Calculated properties

Cd₂STe(0 1 0) surface (Pmc2₁), 7.5 Å film by HSE06 → avg. NN distance r_NN 2.618 angstrom, slab thickness d between the centres of the outermost atoms 5.609 angstrom, shortest interatomic distance 2.558 angstrom
Co₈Pt₃(1 0 0) surface (C2/m), 7.8 Å film by r2SCAN → avg. NN distance r_NN 2.450 angstrom, slab thickness d between the centres of the outermost atoms 7.206 angstrom, shortest interatomic distance 2.347 angstrom
L12 TaRh₃(1 1 1) surface, 11.1 Å film by r2SCAN → avg. NN distance r_NN 2.639 angstrom, slab thickness d between the centres of the outermost atoms 8.841 angstrom, shortest interatomic distance 2.615 angstrom
Na4InBr5 (I4/m), (100) surface, 4.8 Å film by HSE06 → avg. NN distance r_NN 2.877 angstrom, slab thickness d between the centres of the outermost atoms 4.109 angstrom, shortest interatomic distance 2.791 angstrom